Simulation summary

TiMoAl6 in P4/mmm, (111) surface | r2SCAN | surface energy σ: 1.73 J/m²